DFT results

compound; space group; method; remark; result
NaRh6As4; P-6m2; r²SCAN; -; "ratio of the second-greatest to the greatest of the three principal plasma energies 1; share of sunlight that a flat surface absorbs 46 %; transmittance of daylight through a film 10 nm thick 23 %; plasmonic quality −ε1/ε2 at 633 nm 0.00; reflectance at 633 nm 51 %; contrast of the reflectance between polarisations at 633 nm 3 points"
Cu2TeSe2; No. 12; r2SCAN+rVV10; -; "ratio of the second-greatest to the greatest of the three principal plasma energies 0.82; share of sunlight that a flat surface absorbs 47 %; transmittance of daylight through a film 200 nm thick 0.00 %; plasmonic quality −ε1/ε2 at 555 nm 0.45; reflectance at 555 nm 55 %; contrast of the reflectance between polarisations at 555 nm 52 points"
Ba4Rh3C5; C2/m; r²SCAN; -; "ratio of the second-greatest to the greatest of the three principal plasma energies 0.62; share of sunlight that a flat surface absorbs 61 %; transmittance of daylight through a film 200 nm thick 0.00 %; plasmonic quality −ε1/ε2 at 555 nm 0.00; reflectance at 555 nm 38 %; contrast of the reflectance between polarisations at 555 nm 13 points"
Sc4PSe3; No. 65; r²SCAN; -; "ratio of the second-greatest to the greatest of the three principal plasma energies 0.94; share of sunlight that a flat surface absorbs 54 %; transmittance of daylight through a film 10 nm thick 69 %; plasmonic quality −ε1/ε2 at 633 nm 0.04; reflectance at 633 nm 28 %; contrast of the reflectance between polarisations at 633 nm 8 points"
ErFe2Al; Pmma; r²SCAN; -; "ratio of the second-greatest to the greatest of the three principal plasma energies 0.89; share of sunlight that a flat surface absorbs 42 %; transmittance of daylight through a film 10 nm thick 23 %; plasmonic quality −ε1/ε2 at 633 nm 0.02; reflectance at 633 nm 54 %; contrast of the reflectance between polarisations at 633 nm 2 points"
TbScTe; No. 129; r2SCAN+rVV10; -; "ratio of the second-greatest to the greatest of the three principal plasma energies 1; share of sunlight that a flat surface absorbs 50 %; transmittance of daylight through a film 10 nm thick 32 %; plasmonic quality −ε1/ε2 at 633 nm 0.00; reflectance at 633 nm 50 %; contrast of the reflectance between polarisations at 633 nm 12 points"
LaIrIn4; No. 63; r2SCAN+rVV10; -; "ratio of the second-greatest to the greatest of the three principal plasma energies 0.79; share of sunlight that a flat surface absorbs 38 %; transmittance of daylight through a film 200 nm thick 0.00 %; plasmonic quality −ε1/ε2 at 555 nm 0.15; reflectance at 555 nm 55 %; contrast of the reflectance between polarisations at 555 nm 3 points"
La2BiN; P4/nmm; r²SCAN; only rough, in a semimetal; ratio of the second-greatest to the greatest of the three principal plasma energies 0.93
Ti4NiBi2; No. 140; r2SCAN+rVV10; -; "ratio of the second-greatest to the greatest of the three principal plasma energies 1; share of sunlight that a flat surface absorbs 45 %; transmittance of daylight through a film 10 nm thick 23 %; plasmonic quality −ε1/ε2 at 633 nm 0.00; reflectance at 633 nm 53 %; contrast of the reflectance between polarisations at 633 nm 1 points"
LaPd6Sn4; No. 187; r²SCAN; -; "ratio of the second-greatest to the greatest of the three principal plasma energies 0.82; share of sunlight that a flat surface absorbs 42 %; transmittance of daylight through a film 10 nm thick 29 %; plasmonic quality −ε1/ε2 at 633 nm 0.04; reflectance at 633 nm 52 %; contrast of the reflectance between polarisations at 633 nm 10 points"
SrLa3Te4; No. 65; r2SCAN+rVV10; -; "ratio of the second-greatest to the greatest of the three principal plasma energies 0.88; share of sunlight that a flat surface absorbs 59 %; plasmonic quality −ε1/ε2 at 300 nm 0.00"
Ir2HfSi; Pnma; r²SCAN; -; "ratio of the second-greatest to the greatest of the three principal plasma energies 0.94; share of sunlight that a flat surface absorbs 47 %; transmittance of daylight through a film 200 nm thick 0.00 %; plasmonic quality −ε1/ε2 at 555 nm 0.00; reflectance at 555 nm 47 %; contrast of the reflectance between polarisations at 555 nm 14 points"
WRe2B; No. 63; r²SCAN; -; "ratio of the second-greatest to the greatest of the three principal plasma energies 0.95; share of sunlight that a flat surface absorbs 40 %; transmittance of daylight through a film 200 nm thick 0.00 %; plasmonic quality −ε1/ε2 at 555 nm 0.00; reflectance at 555 nm 57 %; contrast of the reflectance between polarisations at 555 nm 9 points"
MAX-phase Zr2InN; -; r²SCAN; -; "ratio of the second-greatest to the greatest of the three principal plasma energies 1; share of sunlight that a flat surface absorbs 45 %; transmittance of daylight through a film 10 nm thick 19 %; plasmonic quality −ε1/ε2 at 633 nm 0.00; reflectance at 633 nm 53 %; contrast of the reflectance between polarisations at 633 nm 4 points"
ZrTi2N; No. 194; r²SCAN; -; "ratio of the second-greatest to the greatest of the three principal plasma energies 1; share of sunlight that a flat surface absorbs 42 %; transmittance of daylight through a film 10 nm thick 18 %; plasmonic quality −ε1/ε2 at 633 nm 0.00; reflectance at 633 nm 54 %; contrast of the reflectance between polarisations at 633 nm 4 points"
Pr3InO; No. 221; r2SCAN+rVV10; -; "ratio of the second-greatest to the greatest of the three principal plasma energies 1; share of sunlight that a flat surface absorbs 44 %; transmittance of daylight through a film 200 nm thick 0.00 %; plasmonic quality −ε1/ε2 at 555 nm 0.27; reflectance at 555 nm 60 %; contrast of the reflectance between polarisations at 555 nm 0 points"
In4Bi3As; No. 221; r2SCAN+rVV10; -; "ratio of the second-greatest to the greatest of the three principal plasma energies 1; share of sunlight that a flat surface absorbs 23 %; transmittance of daylight through a film 10 nm thick 12 %; plasmonic quality −ε1/ε2 at 532 nm 1.34; reflectance at 532 nm 80 %; contrast of the reflectance between polarisations at 532 nm 0 points"
AsTe; No. 225; r2SCAN+rVV10; -; "ratio of the second-greatest to the greatest of the three principal plasma energies 1; share of sunlight that a flat surface absorbs 5 %; transmittance of daylight through a film 200 nm thick 0.00 %; plasmonic quality −ε1/ε2 at 555 nm 5.32; reflectance at 555 nm 94 %; contrast of the reflectance between polarisations at 555 nm 0 points"
Zr4C3N; No. 166; r²SCAN; -; "ratio of the second-greatest to the greatest of the three principal plasma energies 1; share of sunlight that a flat surface absorbs 56 %; transmittance of daylight through a film 10 nm thick 39 %; plasmonic quality −ε1/ε2 at 800 nm 0.00; reflectance at 800 nm 34 %; contrast of the reflectance between polarisations at 800 nm 4 points"
TlNb6Te3S5; P-6; r2SCAN+rVV10; -; "ratio of the second-greatest to the greatest of the three principal plasma energies 0.19; share of sunlight that a flat surface absorbs 55 %"
Mn3Pt5; Cmmm; r²SCAN; -; "ratio of the second-greatest to the greatest of the three principal plasma energies 0.95; share of sunlight that a flat surface absorbs 39 %; transmittance of daylight through a film 10 nm thick 12 %; plasmonic quality −ε1/ε2 at 633 nm 0.00; reflectance at 633 nm 57 %; contrast of the reflectance between polarisations at 633 nm 2 points"
Pr12Ni6Zn; Im-3; r²SCAN; -; "ratio of the second-greatest to the greatest of the three principal plasma energies 1; share of sunlight that a flat surface absorbs 38 %; transmittance of daylight through a film 10 nm thick 25 %; plasmonic quality −ε1/ε2 at 633 nm 0.25; reflectance at 633 nm 58 %; contrast of the reflectance between polarisations at 633 nm 0 points"
PbTe2; No. 140; r2SCAN+rVV10; only rough, in a semimetal; ratio of the second-greatest to the greatest of the three principal plasma energies 1
Hf2AlC MAX phase; -; r²SCAN; -; "ratio of the second-greatest to the greatest of the three principal plasma energies 1; share of sunlight that a flat surface absorbs 49 %; transmittance of daylight through a film 10 nm thick 34 %; plasmonic quality −ε1/ε2 at 633 nm 0.00; reflectance at 633 nm 47 %; contrast of the reflectance between polarisations at 633 nm 9 points"